First-principles data

Within r²SCAN with HSE06 band edges, the Mo3Si–Si(110) interface, with segregated Be (remark: this method failed its lab check) is found to have an electron injection barrier of 0.50 eV and a hole injection barrier of 0.62 eV. Pnma NaMgF3(001) on R3c LiTaO3(11-20) was studied in r²SCAN+rVV10 with HSE06 band edges, where its valence band discontinuity ΔEv (positive if higher in the film) equals -2.47 eV and its conduction band discontinuity ΔEc (positive if higher in the film) equals 1.89 eV. Within r²SCAN+rVV10 with HSE06 band edges, Pm-3m YPt3(100) on Pnma MgB4(101) (remark: this method failed a lab check: a barrier's change between two metals on one substrate) is found to have an electron injection barrier of 0.93 eV and a hole injection barrier of -0.26 eV. Within r²SCAN+rVV10, a RuSe2(100)/SnO(001) stack is found to have a W_sep of 0.53 J m-2, a minimum interfacial distance of 2.76 Å and an interface dipole of 0.54 eV. a Hf(0001)/RuAl(111) stack was studied in r²SCAN+rVV10, where its W_sep equals 5.69 J m-2, its minimum interfacial distance equals 2.34 Å and its junction contact potential equals 0.11 eV. 1L-SnSe/1L-BiOI was studied in r²SCAN+rVV10 with HSE06 band edges (remark: unreliable, as it has next to no gap; this method failed a lab check: barrier for holes), where its valence band discontinuity ΔEv (positive if higher in the bottom layer) equals -2.111 eV. Within r²SCAN+rVV10, a BaPd(010)/Mo3Ga(100) stack is found to have a W_sep of 1.61 J m-2, a minimum interfacial distance of 2.72 Å and a junction contact potential of -2.03 eV. LaP(100) covered by AlInAs2(100) [zincblende (110)] was studied in r²SCAN+rVV10 with HSE06 band edges, where its valence band discontinuity ΔEv (positive if higher in the film) equals -0.95 eV and its conduction band discontinuity ΔEc (positive if higher in the film) equals 0.37 eV. Within r2SCAN, the ZrVSi–α-Ga2O3(0001) interface is found to have an energy per unit interface area of -2.96 J m-2. the Ge/Ga0.75In0.25As heterojunction on Ge(110) was studied in HSE06 + SOC (remark: this method failed a lab check: barrier for electrons), where its conduction band discontinuity ΔEc (positive if higher in the second layer) equals -0.169 eV. Pt substituting for Ti at the interface between C49-TiSi2(010) and Si0.5Ge0.5(001) (1.62×10¹⁴ per cm²) was studied in r2SCAN (remark: another sort of site lies lower; an idealized interface; this method failed its lab check), where its energy for Si-site substitution in the Si0.5Ge0.5 interior with respect to the main interfacial site equals 1.53 eV, its energy for Ge-site substitution in the Si0.5Ge0.5 interior with respect to the main interfacial site equals 1.48 eV, its site energy w.r.t. the main interface site (substituting for Si, 1st Si0.5Ge0.5 atomic layer) equals -0.38 eV, its site energy w.r.t. the main interface site (substituting for Ge, 1st Si0.5Ge0.5 atomic layer) equals -0.45 eV, its energy change on moving the impurity from the main interface site to a substitutional Ti site in the second atomic plane of C49-TiSi2 equals 0.00 eV and its relative substitution energy, Ti site, C49-TiSi2 bulk, vs. main interface site equals 2.37 eV. hexagonal GaN(11-20) covered by c-BN(110) was studied in r²SCAN+rVV10 with HSE06 band edges, where its valence band discontinuity ΔEv (positive if higher in the film) equals -0.88 eV and its conduction band discontinuity ΔEc (positive if higher in the film) equals 1.72 eV.